Relaxed structures from a DFT study of these cases:
- an O vacancy with added Se near the interface of amorphous Al2O3 on amorphous InGaZnO4
- an O vacancy near the interface of amorphous Al2O3 on amorphous InGaZnO4

They can include metastable forms and reference structures, such as a clean host or a free molecule. Learned potentials proposed many of the starting structures, and made any amorphous part.

A periodic cell (Al52Ga20In20O157SeZn20), relaxed in r2SCAN:
270
Lattice="11 0 0 0 11 0 0 0 25.6374" pbc="T T T"
O 7.592 9.492 0.242
Ga 8.278 3.732 0.298
O 0.277 9.915 0.26
In 2.569 3.929 0.511
Zn 6.889 0.248 0.628
O 5.706 7.178 0.642
Zn 3.631 0.491 0.694
O 8.984 5.31 1.033
Ga 5.69 5.291 1.074
In 3.574 7.503 1.093
O 1.386 7.702 1.137
In 9.416 9.076 1.108
O 5.886 3.226 1.179
In 10.962 6.125 1.161
O 3.839 5.375 1.335
O 3.097 2.179 1.608
O 9.032 2.629 1.589
Zn 10.93 2.861 1.648
O 3.346 9.742 1.567
O 0.417 0.956 1.753
Zn 1.484 9.627 1.847
O 5.595 0.294 2.125
O 0.9 4.421 2.166
Ga 5.753 2.056 2.54
O 9.669 7.484 2.545
O 8.823 10.496 2.603
O 6.404 5.549 2.856
Zn 8.451 5.758 2.876
Ga 10.405 0.274 3.112
O 4.358 7.699 3.081
Ga 2.847 1.953 3.393
In 4.381 9.874 3.422
Zn 8.768 2.79 3.491
O 0.422 9.676 3.497
O 1.108 6.65 3.695
O 7.084 1.921 3.832
O 4.581 2.636 3.868
Zn 4.968 4.662 3.942
Ga 1.281 4.786 3.958
Ga 10.796 7.906 3.968
O 2.949 0.282 4.104
O 9.278 4.499 4.162
In 6.131 7.357 4.22
O 1.606 2.882 4.328
Zn 2.955 7.034 4.276
O 9.973 1.444 4.426
O 6.19 9.442 4.354
In 7.655 10.919 4.441
O 3.158 5.08 4.519
O 7.978 6.907 5.032
Zn 1.665 10.094 4.979
O 3.019 8.757 5.135
Ga 5.731 2.297 5.466
O 6.165 4.126 5.464
Zn 0.043 2.629 5.615
O 0.728 4.715 5.827
O 10.757 8.025 5.774
In 8.3 4.967 5.894
O 5.041 6.723 5.921
O 8.929 10.086 5.863
O 6.722 0.907 6.139
In 2.693 3.834 6.243
O 4.122 2.163 6.497
Zn 0.34 6.373 6.681
In 8.755 8.151 6.672
O 1.004 10.585 6.741
In 3.966 8.154 6.905
Zn 2.753 0.752 7.016
O 1.444 2.345 7.114
O 9.732 2.348 7.148
Zn 5.542 5.15 7.076
In 9.953 0.232 7.25
O 9.46 6.199 7.35
O 4.239 10.258 7.3
O 1.855 7.42 7.586
O 7.535 4.28 7.674
O 6.998 8.7 7.78
Ga 0.934 9.019 7.75
In 6.366 10.736 7.822
O 3.856 4.366 7.886
O 10.197 8.909 8.411
In 8.006 2.454 8.505
Ga 4.284 2.611 8.458
O 8.316 0.272 8.613
O 5.971 1.849 8.666
In 0.204 2.942 8.721
O 5.85 5.846 8.826
Zn 8.56 5.424 8.933
O 3.24 1.066 9.014
O 4.214 8.173 9.027
Ga 3.84 10.084 9.163
O 10.846 0.899 9.333
O 1.963 9.609 9.268
In 6.295 7.769 9.5
O 9.436 3.765 9.636
Zn 2.285 7.472 9.612
O 5.521 10.374 9.95
Zn 1.587 0.399 9.964
O 1.544 3.884 9.955
Ga 9.985 7.959 10.023
Ga 4.676 5.254 10.101
O 8.361 7.025 10.103
O 4.396 3.388 10.299
O 0.455 6.929 10.359
In 9.268 0.216 10.58
Zn 5.884 1.44 10.577
O 7.835 1.775 10.742
O 3.216 6.246 10.805
Ga 2.759 3.029 11.135
O 5.762 6.463 11.255
O 9.756 9.333 11.287
O 2.046 1.38 11.539
In 0.994 5.279 11.541
In 9.073 3.111 11.684
O 3.206 9.153 11.719
Zn 7.645 6.498 11.985
Ga 4.266 7.482 11.96
Zn 4.861 10.288 12.009
O 5.116 1.101 12.277
O 10.935 3.522 12.327
O 5.696 8.652 12.403
O 10.023 0.96 12.504
O 2.48 4.124 12.565
O 8.489 4.889 12.556
Ga 0.827 1.323 12.898
Ga 9.786 8.991 13.125
Se 5.666 4.106 13.15
Ga 2.19 9.169 13.236
O 8.256 7.913 13.275
O 0.529 8.281 13.416
O 3.399 7.099 13.53
O 0.458 5.632 13.616
Ga 6.007 1.816 13.687
Zn 3.634 5.112 13.655
O 1.5 10.818 13.809
O 7.839 2.312 13.853
Ga 6.682 8.686 13.935
Al 0.081 3.988 14.103
Al 7.947 4.222 14.105
O 6.565 10.473 14.256
O 0.759 2.354 14.4
Al 0.591 6.99 14.65
O 9.576 10.033 14.625
In 9.339 1.135 14.846
O 9.489 3.846 14.95
O 3.044 9.218 14.973
O 7.513 5.652 15.118
O 5.733 7.681 15.316
Al 3.626 7.542 15.362
O 5.424 1.549 15.463
Al 1.936 10.504 15.548
O 4.094 5.762 15.582
O 1.937 6.789 15.717
O 10.205 7.329 15.662
O 3.059 3.451 15.798
Al 5.838 5.795 15.834
Al 6.313 0.058 15.868
O 0.704 4.287 16.049
Al 1.394 2.531 16.106
Al 8.658 6.59 16.139
Al 9.845 9.079 16.133
Al 2.426 5.092 16.19
O 2.279 1.029 16.287
O 7.975 0.385 16.385
Al 4.606 2.837 16.411
O 8.185 8.343 16.399
O 0.514 9.743 16.364
O 10.548 1.921 16.606
O 5.804 4.151 16.692
Al 9.834 3.63 16.752
O 5.542 9.821 16.849
Al 6.514 8.279 16.981
O 8.107 2.908 17.331
O 8.973 5.226 17.256
O 3.912 7.754 17.323
O 6.678 6.435 17.41
Al 7.287 4.429 17.634
O 2.767 10.238 17.723
Al 7.955 1.268 17.9
O 4.307 2.031 17.937
O 2.504 5.27 17.933
Al 4.207 9.374 17.903
Al 2.664 1.108 18.148
O 1.577 2.638 18.072
Al 1.029 9.661 18.071
Al 2.73 6.944 18.392
O 10.186 9.172 18.513
O 10.37 3.589 18.554
O 1.375 8.026 18.583
O 6.494 0.604 18.655
Al 10.917 1.844 18.663
Al 1.158 4.351 18.728
O 0.888 0.26 18.846
O 6.732 8.546 18.755
O 9.349 0.916 18.89
O 0.137 5.822 18.93
Al 9.471 5.128 19.243
Al 7.213 6.843 19.202
Al 10.709 7.516 19.296
O 7.473 4.826 19.356
O 8.955 6.92 19.364
Al 5.129 1.586 19.481
O 4.562 9.4 19.677
Al 9.501 10.35 19.675
Al 6.388 10.024 19.828
O 3.368 0.951 19.887
O 3.465 6.796 19.987
O 6.015 2.864 20.447
O 1.891 4.286 20.399
O 5.954 6.447 20.395
O 0.484 1.964 20.466
O 8.011 10.197 20.518
Al 0.983 0.245 20.741
Al 6.166 4.676 20.813
Al 4.852 7.818 20.793
O 5.592 0.418 20.889
O 2.083 9.811 20.863
O 9.783 4.766 20.96
O 0.125 7.539 21.024
Al 3.761 10.539 20.953
Al 2.962 5.526 21.101
O 10.466 10.392 21.103
Al 1.315 3.031 21.523
O 6.205 8.841 21.496
O 4.388 4.61 21.643
Al 6.619 1.717 21.819
Al 0.064 5.834 21.838
Al 1.68 8.225 21.803
O 3.613 8.281 22.045
O 8.29 2.368 22.239
O 1.828 6.324 22.189
Al 7.62 9.65 22.154
O 7.212 4.89 22.311
Al 8.896 4.225 22.408
O 2.708 2.488 22.533
O 1.014 0.514 22.555
O 0.429 4.004 22.659
O 3.876 10.967 22.748
Al 4.155 3.415 22.932
Al 10.624 10.271 22.897
O 7.015 0.138 23.01
O 9.077 9.099 23.005
O 5.636 2.47 23.11
O 9.793 5.974 23.109
Al 2.487 0.88 23.341
O 0.784 8.898 23.3
O 5.035 6.459 23.583
Al 6.589 5.782 23.72
Al 4.15 7.923 23.664
Al 5.365 10.836 23.708
Al 9.281 7.488 23.789
Al 8.712 1.727 23.861
O 10.007 0.541 24.193
O 9.318 3.549 24.205
O 7.583 7.19 24.205
O 5.368 9.145 24.267
Al 0.102 3.934 24.354
O 4.072 3.514 24.695
O 2.826 8.037 24.779
O 2.173 0.526 24.994
Al 5.721 2.672 25.007
Al 1.047 8.402 25.034
O 5.189 0.851 25.147
O 6.685 4.613 25.087
O 7.499 1.96 25.154
O 1.014 5.146 25.218
O 10.268 7.678 25.249
Al 6.566 8.241 25.221
O 0.584 2.57 25.356
Al 0.468 0.739 25.525

A periodic cell (Al52Ga20In20O157SeZn20, charge +1, net moment 1 μB), relaxed in r2SCAN:
270
Lattice="11 0 0 0 11 0 0 0 25.6374" pbc="T T T"
O 7.58 9.491 0.223
Ga 8.305 3.757 0.318
O 0.279 9.923 0.25
In 2.578 3.95 0.505
Zn 6.977 0.266 0.709
Zn 3.568 0.535 0.689
O 5.703 7.195 0.658
In 9.412 9.094 1.049
Ga 5.697 5.308 1.066
O 8.976 5.331 1.098
In 3.578 7.515 1.091
O 5.856 3.241 1.173
In 10.953 6.15 1.179
O 1.393 7.727 1.153
O 3.845 5.384 1.339
O 9.09 2.661 1.611
Zn 10.99 2.899 1.649
O 3.326 9.835 1.634
O 3.098 2.197 1.653
O 0.416 0.975 1.753
Zn 1.452 9.648 1.855
O 0.932 4.478 2.177
O 5.809 0.29 2.362
O 8.76 10.63 2.433
O 9.615 7.557 2.537
Ga 5.754 2.124 2.559
O 6.388 5.569 2.856
Zn 8.438 5.822 2.942
Ga 10.335 0.319 3.068
O 4.28 7.706 3.091
Ga 2.819 2.023 3.443
Zn 8.823 2.89 3.498
O 0.351 9.734 3.49
In 4.237 9.888 3.527
O 1 6.709 3.71
O 7.123 2.119 3.811
O 4.566 2.702 3.881
Zn 4.937 4.718 3.926
Ga 1.289 4.868 3.978
Ga 10.694 7.985 3.982
In 7.347 10.934 4.105
O 2.894 0.389 4.249
O 9.358 4.556 4.245
Zn 2.835 7.107 4.228
O 1.583 3.001 4.336
In 6.033 7.335 4.255
O 10.059 1.463 4.48
O 6 9.4 4.482
O 3.159 5.182 4.562
O 7.921 6.901 4.984
Zn 1.539 10.183 5.022
O 2.885 8.821 5.097
Ga 5.726 2.453 5.459
O 6.149 4.271 5.485
O 8.725 10.046 5.452
Zn 0.1 2.924 5.633
O 10.633 8.126 5.788
O 6.613 0.935 5.932
O 0.81 4.896 5.912
In 8.275 4.994 5.94
O 5.019 6.82 6.051
In 2.759 4.06 6.385
In 9.729 0.522 6.46
O 4.15 2.36 6.556
In 8.634 8.23 6.575
O 0.772 10.735 6.717
Zn 0.249 6.522 6.752
Zn 2.745 0.932 6.948
In 3.811 8.242 6.88
O 9.72 2.599 7.027
O 1.488 2.497 7.126
Zn 5.622 5.348 7.237
O 4.145 10.377 7.192
O 9.352 6.301 7.393
O 1.705 7.657 7.622
In 6.329 10.807 7.605
O 7.412 4.361 7.734
O 7.016 8.823 7.779
Ga 0.771 9.268 7.865
O 3.988 4.511 8.036
O 8.401 0.397 8.133
In 8.057 2.522 8.49
Ga 4.366 2.679 8.513
O 6.035 1.836 8.629
O 10.079 9.058 8.623
In 0.186 3.024 8.72
O 3.28 1.138 9.014
Zn 8.427 5.502 9.004
O 4.151 8.309 8.969
O 5.949 6.09 9.084
Ga 3.81 10.219 9.057
O 1.923 9.777 9.298
O 10.89 1.149 9.598
O 9.384 3.801 9.636
Zn 2.265 7.631 9.628
In 6.253 8.091 9.581
O 5.58 10.329 9.818
O 1.603 3.913 9.92
In 9.331 10.893 9.97
Zn 1.621 0.547 10.055
Ga 4.692 5.255 10.149
Ga 9.941 7.912 10.126
O 8.28 7.072 10.214
O 4.465 3.387 10.339
O 0.458 6.953 10.356
Zn 6.069 1.275 10.505
O 8.024 1.467 10.591
O 3.255 6.355 10.707
Ga 2.791 3.064 11.135
O 9.753 9.366 11.314
In 0.986 5.303 11.503
O 2.188 1.41 11.655
In 9.203 2.792 11.668
O 5.621 5.922 11.755
O 3.205 9.092 11.774
Zn 4.786 10.189 11.884
Zn 7.607 6.297 12.002
Ga 4.253 7.349 11.994
O 5.801 8.507 12.06
O 5.234 0.963 12.163
O 10.959 3.585 12.247
O 8.308 4.561 12.442
O 2.549 4.274 12.461
O 10.126 1.048 12.798
Ga 0.955 1.29 13.016
Ga 9.779 8.969 13.13
O 8.256 7.826 13.221
Se 5.563 3.897 13.338
Ga 2.209 9.122 13.31
O 0.533 8.258 13.434
O 0.47 5.62 13.624
O 3.381 7.106 13.57
Ga 6.124 1.419 13.662
Zn 3.599 5.109 13.732
Ga 6.664 8.591 13.785
O 7.814 2.161 13.878
O 1.566 10.781 13.901
Al 0.099 3.962 14.015
Al 7.951 4.046 14.088
O 6.462 10.391 14.195
O 1.036 2.513 14.359
O 9.534 9.935 14.649
Al 0.606 6.962 14.671
In 9.404 1.053 14.857
O 9.537 3.747 14.887
O 7.545 5.557 15.042
O 3.093 9.181 15.025
O 5.762 7.639 15.222
O 5.416 1.444 15.433
Al 3.648 7.509 15.404
O 4.122 5.741 15.604
Al 2.003 10.457 15.648
O 1.955 6.753 15.739
O 10.217 7.263 15.678
O 3.102 3.449 15.844
Al 5.876 5.715 15.787
Al 6.307 10.961 15.875
Al 1.446 2.529 16.112
Al 8.658 6.517 16.102
O 0.71 4.271 16.177
Al 2.436 5.069 16.243
Al 9.852 9.006 16.152
O 2.326 1.022 16.308
O 7.968 0.292 16.357
Al 4.632 2.758 16.402
O 8.194 8.267 16.394
O 0.522 9.696 16.376
O 10.61 1.872 16.534
O 5.848 4.066 16.64
Al 9.901 3.588 16.719
O 5.542 9.736 16.834
Al 6.526 8.209 16.956
O 8.973 5.149 17.214
O 8.145 2.818 17.285
O 3.941 7.7 17.341
O 6.68 6.378 17.352
Al 7.32 4.328 17.604
O 2.773 10.181 17.681
Al 7.972 1.187 17.871
O 4.345 1.977 17.942
Al 4.218 9.324 17.915
O 2.545 5.237 17.979
O 1.597 2.593 18.1
Al 1.027 9.609 18.084
Al 2.686 1.075 18.162
Al 2.755 6.909 18.424
O 10.367 3.523 18.549
O 10.192 9.115 18.516
O 6.512 0.538 18.647
O 1.391 7.981 18.601
Al 10.941 1.797 18.678
Al 1.163 4.312 18.709
O 6.738 8.484 18.737
O 0.917 0.213 18.853
O 9.377 0.847 18.85
O 0.133 5.77 18.908
Al 9.476 5.065 19.231
Al 7.215 6.777 19.169
O 7.472 4.759 19.322
O 8.954 6.854 19.34
Al 10.709 7.457 19.289
Al 5.155 1.526 19.488
O 4.575 9.354 19.68
Al 9.51 10.297 19.676
Al 6.407 9.96 19.825
O 3.395 0.893 19.889
O 3.477 6.767 20.02
O 1.875 4.265 20.406
O 5.964 6.392 20.375
O 0.488 1.92 20.476
O 6.024 2.811 20.469
O 8.022 10.16 20.525
Al 0.996 0.203 20.746
Al 6.171 4.628 20.806
Al 4.872 7.769 20.803
O 5.613 0.361 20.896
O 2.098 9.778 20.875
O 9.782 4.729 20.958
O 0.129 7.493 21.017
Al 3.787 10.488 20.98
Al 2.964 5.485 21.115
O 10.478 10.351 21.101
Al 1.308 3.005 21.523
O 6.23 8.784 21.493
O 4.396 4.571 21.655
Al 6.626 1.669 21.839
Al 0.072 5.798 21.833
Al 1.685 8.191 21.8
O 3.632 8.277 22.047
O 1.838 6.3 22.202
Al 7.619 9.625 22.165
O 8.29 2.35 22.267
O 7.208 4.861 22.313
Al 8.896 4.205 22.41
O 2.705 2.463 22.53
O 1.014 0.48 22.56
O 0.43 3.984 22.664
O 3.896 10.959 22.779
Al 4.161 3.371 22.937
Al 10.627 10.248 22.897
O 7.017 0.113 23.033
O 9.085 9.087 23.017
O 5.629 2.402 23.143
O 9.797 5.948 23.108
Al 2.486 0.86 23.333
O 0.787 8.87 23.298
O 5.041 6.454 23.599
Al 6.594 5.77 23.714
Al 4.158 7.923 23.667
Al 9.291 7.468 23.782
Al 5.375 10.845 23.767
Al 8.718 1.728 23.889
O 10.014 0.542 24.207
O 9.324 3.55 24.229
O 7.591 7.176 24.206
O 5.369 9.139 24.272
Al 0.106 3.951 24.359
O 4.074 3.487 24.701
O 2.84 8.058 24.794
O 2.16 0.533 24.99
Al 5.727 2.652 25.032
Al 1.054 8.401 25.032
O 6.704 4.62 25.1
O 7.514 1.962 25.196
O 1.009 5.168 25.227
O 10.28 7.668 25.245
Al 6.567 8.231 25.213
O 5.214 0.822 25.253
O 0.608 2.589 25.361
Al 0.454 0.755 25.517

A periodic cell (Al52Ga20In20O157SeZn20, charge +1, net moment 1 μB), relaxed in r2SCAN:
270
Lattice="11 0 0 0 11 0 0 0 25.6374" pbc="T T T"
O 7.544 9.479 0.223
O 0.257 9.915 0.22
Ga 8.291 3.734 0.296
In 2.552 3.95 0.491
Zn 6.95 0.26 0.701
Zn 3.547 0.546 0.684
O 5.68 7.195 0.675
In 9.387 9.091 1.021
Ga 5.679 5.303 1.053
O 8.939 5.32 1.072
In 10.915 6.139 1.126
In 3.55 7.498 1.106
O 1.367 7.721 1.149
O 5.822 3.24 1.165
O 3.826 5.373 1.342
O 9.093 2.659 1.602
Zn 10.998 2.907 1.647
O 0.4 0.971 1.728
O 3.101 2.194 1.677
O 3.288 9.889 1.696
Zn 1.418 9.65 1.82
O 0.915 4.519 2.15
O 5.795 0.3 2.383
O 8.732 10.628 2.407
O 9.616 7.541 2.507
Ga 5.722 2.136 2.554
O 6.376 5.576 2.845
Zn 8.421 5.816 2.916
Ga 10.307 0.324 3.034
O 4.26 7.721 3.1
Ga 2.825 2.041 3.464
Zn 8.824 2.909 3.482
O 0.335 9.743 3.465
In 4.196 9.906 3.567
O 7.106 2.16 3.801
O 1.045 6.728 3.758
O 4.57 2.716 3.911
Zn 4.95 4.728 3.924
Ga 10.699 7.973 3.938
Ga 1.3 4.886 3.964
In 7.323 10.944 4.083
O 1.511 3.013 4.223
O 9.377 4.575 4.223
In 6.025 7.358 4.242
Zn 2.876 7.107 4.312
O 2.891 0.469 4.444
O 10.029 1.464 4.448
O 5.963 9.428 4.515
O 3.173 5.162 4.574
O 7.912 6.917 4.958
Zn 1.45 10.125 5.042
O 2.897 8.871 5.111
Ga 5.831 2.506 5.45
O 8.703 10.041 5.401
O 6.201 4.335 5.488
Zn 0.148 2.889 5.585
O 10.638 8.146 5.739
O 6.707 0.979 5.945
O 0.857 4.896 5.949
In 8.32 5.028 5.928
O 4.976 6.864 6.037
In 9.688 0.52 6.412
In 2.811 4.113 6.438
In 8.644 8.241 6.528
Zn 2.954 0.952 6.563
O 4.28 2.445 6.585
Zn 0.318 6.58 6.713
O 0.682 10.739 6.695
In 3.872 8.358 6.901
O 1.618 2.411 6.994
O 9.787 2.601 6.997
Zn 5.67 5.424 7.234
O 4.185 10.494 7.218
O 9.412 6.345 7.35
O 1.743 7.76 7.597
In 6.425 10.848 7.626
O 7.479 4.413 7.749
O 7.052 8.833 7.745
Ga 0.794 9.356 7.904
O 4.049 4.566 8.07
O 8.481 0.44 8.156
In 8.128 2.572 8.511
Ga 4.466 2.704 8.534
In 0.281 2.914 8.581
O 6.133 1.88 8.651
O 10.113 9.141 8.684
Zn 8.547 5.553 8.964
O 4.205 8.443 8.988
O 5.965 6.201 9.058
Ga 3.917 10.366 9.114
O 3.417 1.234 9.245
O 1.988 9.851 9.303
O 9.547 3.854 9.574
Zn 2.344 7.802 9.597
In 6.303 8.189 9.61
O 10.962 1.194 9.701
O 5.761 10.39 9.743
O 1.72 3.768 9.768
In 9.391 10.938 10.015
Zn 1.685 0.547 10.143
Ga 4.715 5.321 10.095
Ga 9.985 7.971 10.148
O 8.354 7.087 10.201
O 4.588 3.461 10.341
O 0.542 7.061 10.271
Zn 6.191 1.231 10.534
O 8.142 1.566 10.603
O 3.255 6.44 10.668
Ga 2.935 2.951 11.05
In 1.214 5.322 11.106
O 9.823 9.388 11.39
In 9.36 2.981 11.589
O 5.608 5.987 11.708
O 2.214 1.414 11.751
Zn 7.608 6.288 11.915
O 3.346 9.238 11.876
Ga 4.283 7.437 11.985
O 5.894 8.501 12.006
O 5.341 1.089 12.21
O 2.548 4.253 12.255
O 10.824 4.295 12.27
O 8.132 4.508 12.386
Zn 4.972 10.255 12.406
O 10.175 1.344 12.81
Ga 1.016 1.272 13.126
O 8.316 7.713 13.219
Ga 9.835 8.849 13.181
Ga 2.247 9.035 13.345
Se 5.402 4.233 13.408
O 0.567 8.068 13.501
O 3.34 7.22 13.564
Ga 5.979 1.968 13.657
Zn 3.228 5.209 13.705
Ga 6.726 8.446 13.8
O 1.447 10.681 13.915
O 7.767 2.329 14.02
Al 0.207 4.081 13.961
Al 8.055 4.136 14.101
O 6.296 10.199 14.099
O 1.086 2.625 14.339
O 1.268 5.409 14.387
O 9.529 9.916 14.625
In 9.317 1.053 14.812
O 9.668 3.995 14.86
Al 0.717 6.99 14.941
O 3.139 9.243 15.047
O 7.523 5.555 15.066
O 5.724 7.584 15.213
O 5.313 1.468 15.351
Al 3.696 7.571 15.476
O 4.021 5.77 15.579
O 10.182 7.228 15.726
Al 1.963 10.428 15.671
Al 6.204 10.948 15.695
Al 5.8 5.677 15.752
O 3.024 3.455 15.894
O 2.003 7.018 16.109
O 7.851 0.287 16.249
Al 1.387 2.526 16.155
Al 2.35 5.112 16.214
Al 8.595 6.501 16.173
Al 9.798 8.999 16.188
O 2.263 1.008 16.289
O 10.536 1.885 16.379
Al 4.546 2.754 16.417
O 8.129 8.27 16.353
O 0.489 9.655 16.379
O 5.772 4.058 16.644
O 0.679 4.231 16.59
Al 9.874 3.579 16.74
O 5.521 9.78 16.796
Al 6.451 8.207 16.955
O 8.085 2.79 17.224
O 8.926 5.112 17.246
O 6.674 6.365 17.331
O 4.078 7.735 17.38
Al 7.264 4.297 17.596
O 2.73 10.164 17.68
Al 7.911 1.147 17.798
O 4.301 1.919 17.931
Al 4.227 9.382 17.921
O 2.581 5.23 17.971
Al 0.983 9.574 18.095
Al 2.638 1.038 18.174
O 1.522 2.486 18.153
Al 2.738 6.93 18.317
Al 1.114 4.304 18.547
O 10.126 9.072 18.466
O 10.256 3.441 18.597
O 6.49 0.525 18.663
O 1.36 7.975 18.655
O 6.711 8.486 18.726
O 9.334 0.79 18.774
Al 10.892 1.774 18.801
O 0.849 0.153 18.896
O 0.074 5.737 18.883
Al 9.427 5.022 19.231
Al 7.173 6.765 19.155
O 7.407 4.728 19.316
O 8.907 6.825 19.332
Al 10.669 7.414 19.282
Al 5.122 1.505 19.488
O 4.557 9.374 19.683
Al 9.48 10.264 19.654
Al 6.387 9.957 19.828
O 3.36 0.869 19.896
O 3.446 6.789 19.96
O 1.827 4.237 20.322
O 5.931 6.389 20.37
O 0.431 1.861 20.549
O 5.97 2.8 20.464
O 8.001 10.152 20.527
Al 0.966 0.147 20.777
Al 6.122 4.62 20.788
Al 4.828 7.761 20.773
O 5.586 0.356 20.91
O 2.084 9.747 20.888
O 9.73 4.713 20.961
Al 2.918 5.469 21.002
O 0.065 7.469 21.015
Al 3.764 10.474 20.991
O 10.441 10.304 21.096
Al 1.296 3.017 21.478
O 6.198 8.777 21.487
O 4.344 4.57 21.622
Al 6.583 1.669 21.83
Al 0.038 5.771 21.814
Al 1.657 8.145 21.77
O 3.611 8.243 22.044
O 1.813 6.271 22.134
Al 7.588 9.615 22.162
O 8.246 2.339 22.254
O 7.162 4.848 22.303
Al 8.845 4.186 22.402
O 2.671 2.441 22.506
O 0.99 0.402 22.591
O 0.428 3.982 22.636
O 3.872 10.944 22.789
Al 4.115 3.375 22.914
Al 10.594 10.199 22.897
O 6.999 0.109 23.043
O 9.047 9.067 23.024
O 5.59 2.405 23.137
O 9.776 5.918 23.115
Al 2.459 0.848 23.329
O 0.751 8.808 23.284
O 5.006 6.431 23.645
Al 6.562 5.755 23.707
Al 4.133 7.906 23.663
Al 9.265 7.443 23.77
Al 5.354 10.832 23.768
Al 8.674 1.697 23.869
O 9.977 0.526 24.203
O 9.302 3.526 24.207
O 7.565 7.155 24.206
Al 0.084 3.947 24.325
O 5.348 9.125 24.266
O 4.033 3.477 24.688
O 2.829 8.068 24.81
O 2.144 0.543 24.994
Al 5.697 2.656 25.018
Al 1.036 8.384 25.017
O 6.677 4.599 25.089
O 7.489 1.958 25.193
O 0.99 5.169 25.191
O 10.25 7.657 25.237
Al 6.538 8.213 25.207
O 5.196 0.815 25.255
O 0.591 2.596 25.347
Al 0.426 0.757 25.49
